Formula	Case	Method	Combined contribution of all molybdenum atoms to the net spin magnetisation [electrons]	Combined contribution of all oxygen atoms to the net spin magnetisation [electrons]	Combined contribution of all zinc atoms to the net spin magnetisation [electrons]
zinc(II) oxide	molybdenum substituting for zinc (Mo$_{\mathrm{Zn}}$), net charge +2, S = 1 spin state, roughly trigonal (C_3v)	DD-PBE0 on HSE06 geometries	1.62	0.33	0.06